First-principles data

dissociation of adsorbed WOF4 into adsorbed WF4 and O on I-covered, Si-terminated tetragonal WSi2(112) (5.6 I nm⁻²), in-plane cell area 1.24 nm² by r²SCAN+rVV10//rev-vdW-DF2 (remark: the same calculation in rev-vdW-DF2 missed its lab check on clean surfaces' barriers; the surface itself rearranges; the layer has a lower arrangement that the search missed; the layer rearranges into a higher form than its reference, and a lower one may exist; may include a further rebuilding of the surface; DFT didn't follow the whole path) => activation energy (Ea) relative to the adsorbed reactant state 2.53 eV